Calculated properties

RPBE ΔSCF on r²SCAN+rVV10 geometries predicts that an N atom (bonded to 2 C and Hf, and to Ti of the surface; N-C 1.47 Å, N-Hf 2.16 Å, N-surface Ti 2.29 Å) of intact adsorbed HfCp(NMe2)3 on bare TiN(100) (coverage 0.86 per nm²) (remark: not checked against measurements; the hole is probably overscreened in this small cell) has a core-level N 1s binding-energy shift (relative to N bonded to 2 C and Hf in gaseous HfCp(NMe2)3, a mean over 3 such atoms, after adding the adsorbate-free surface's work function) of -0.72 eV.
HSE06//r²SCAN+rVV10 predicts that the removal of one surface atom as GaF3(g) on F/H-terminated GaN(101̄0) (F on every top Ga, H on every top N) with 8.1 HF nm⁻² adsorbed (surface unit cell of 0.99 nm²) (remark: not checked against measurements; a rebuilt layer, which a real surface needn't reach; an upper bound) has an E_removal (easiest site found, any ligands from the surface) of 2.02 eV.
r2SCAN meta-GGA gives an In atom (bonded to 5 O; to 6 O without the defect; 3.71 Å from the defect) at an O vacancy holding one H (charge -1; as H on metal; the missing O was bonded to 2 In and 1 Ga; nearest metals In at 1.9 Å, In at 2.1 Å, Ga at 2.4 Å, Ga at 3.3 Å and Ga at 3.4 Å) in amorphous oxide with a metal composition of In:Ga:Zn = 3:2:1 (remark: such values missed their lab check, which had only other elements; a learned potential made the glass; it may ionize in a larger cell; metals trap two of the electrons, and in HSE06 such forms are almost never as stable as charge +1) a quadrupole coupling constant C_Q of ¹¹⁵In of 220 MHz and an asymmetry η_Q of the quadrupole coupling tensor of 0.77.
HSE06 hybrid DFT gives a Nb(Si) center in 4H-SiC (4H polytype, charge 0, spin 1/2, on the quasi-cubic site of Si, about C1 symmetry, nucleus: Si with 4 C at 1.86 to 1.91 Å, 3.03 Å from the atom with the most spin) (remark: not fully relaxed) a Voronoi atomic spin population ρ of 0.015 electrons, a s contribution to the site's PAW-sphere spin magnetisation of 0.006 electrons, a p-orbital spin population in the atom's PAW sphere of 0.004 electrons and a d-orbital spin population in the atom's PAW sphere of 0.003 electrons.
PBEsol ΔSCF on r²SCAN+rVV10 geometries gives a B atom (in BH2; bonded to 2 H, and to 4 W of the surface) of the adsorbed product of the step BH3 → BH2* + H* on bare W(110) surface (coverage 0.88 × 10¹⁴ cm⁻²) (remark: its lab check passed, but had no case like this; the product may have lower forms) a binding energy of the B 1s photoemission line (zero at the Fermi level, calibrated using one measured line) of 188.58 eV.
HSE06 on r²SCAN geometries gives a Ga atom (bonded to 4 O; 3.89 Å from the defect) at an O vacancy (charge +2; the missing O was bonded to 2 In and 1 Ga; nearest metals Ga at 2.1 Å, In at 2.2 Å, In at 2.3 Å, In at 3.1 Å and Zn at 3.4 Å) in amorphous In-Ga-Zn oxide (In:Ga:Zn = 3:1:1) (remark: such values missed their lab check; a learned potential made the glass) a nuclear quadrupole coupling constant C_Q of ⁷¹Ga of -17.0 MHz.
ωB97X-D3(BJ) predicts that gaseous HfH2I2 has a dipole moment of 0.27 D.
r²SCAN molecular dynamics predicts that one impact of a neutral 25 eV Ar atom on 1L-WS₂ (normal impact, line of incidence missing the top S by 1.08 Å and the W 1.6 Å below the top by 1.12 Å, substrate at 0 K, z measured downward from the highest host atom, z < 0 above) (remark: one trajectory, not a mean) has a shortest projectile–atom distance in the 1.2 fs snapshot of 3.73 Å, a shortest projectile–atom distance in the 7.1 fs snapshot of 3.11 Å, a shortest projectile–atom distance in the 13 fs snapshot of 2.52 Å, a shortest projectile–atom distance in the 19.2 fs snapshot of 2.01 Å, a shortest projectile–atom distance in the 26.5 fs snapshot of 1.76 Å and a shortest projectile–atom distance in the 39.2 fs snapshot of 2.00 Å.
r²SCAN+rVV10 gives a shorted capacitor of tetragonal (P42/nmc) HfO2 (100) between O-ended IrO2(100) electrodes (8 cation planes thick, clamped to the polar phase's lattice, pseudocubic indices, fourfold axis in the plane along the polar phase's long axis, rutile IrO2 strained to fit the film, abrupt single-domain model, planes counted from an interface, mean of both sides) (remark: not checked against measurements; the electrode is strained by up to 5.1%; the film didn't stay uniform, so its phase and any polarization are only the starting ones; an electrode reconstructed) an average Bader charge of the cations in cation plane 1 of 2.63 e, an average Bader charge of the cations in cation plane 2 of 2.65 e, an average Bader charge of the cations in cation plane 3 of 2.66 e and an average Bader charge of the cations in cation plane 4 of 2.66 e.
DFT-LDA gives Sr-site-substituted SrTiO₃ in the perovskite structure (4 Ba per 8 f.u.) (one quasi-random cell, (110) film at -2% biaxial strain, space group Ama2, pseudocubic axes a ≤ b, single domain at 0 K and fixed strain) (remark: the same calculation in r2SCAN+rVV10 missed its lab check; for one orientation of the dopants; seems to include a switch that may be irreversible; the cell is polar, so this may be a frozen ferroelectric's response; r2SCAN+rVV10 missed a lab check of how strain shifts anatase's soft mode; omits the quantum motion that keeps real SrTiO3 non-polar) an out-of-plane induced polarization at 1 MV/cm (softer sense) of 48.61 μC/cm² and a stored energy density U (E = 1 MV/cm, out of plane, softer polarity) of 3.68 J/cm³.
DD-r²SCAN gives a vacancy of Si next to interstitial H in alpha-quartz SiO2 in P3221 (in its lowest form at each charge) (remark: the supercell may bias an open shell's anisotropy; depends on the cell's size; not checked against measurements) a lowest principal value of the elastic dipole tensor for q = +1, E_F = E_VBM (positive = expansive) of -24.6 eV, a second-largest principal value of the elastic dipole tensor P_ij at q = +1 with the Fermi level at the valence band edge (positive sign for expansion) of 2.9 eV and a most positive principal value of the elastic dipole tensor for charge state +1, Fermi level pinned at the VBM (positive for an expansive defect) of 14.2 eV.
HSE06 hybrid DFT predicts that a Rh(Ge) center in rutile GeO₂ (charge 0, spin 1/2, about D2h symmetry, nucleus: O with 3 Ge at 1.87 to 1.92 Å, 3.46 Å from the atom with the most spin, mean of 4 alike) has a ¹⁷O HFC principal value A_ii (lowest in magnitude) of 0.54 MHz, a ¹⁷O A-tensor eigenvalue of intermediate magnitude of 0.77 MHz, a ¹⁷O HFC principal value A_ii (greatest in magnitude) of 1.47 MHz and a core correction A_1c to the ¹⁷O Fermi-contact hyperfine coupling of 0.16 MHz.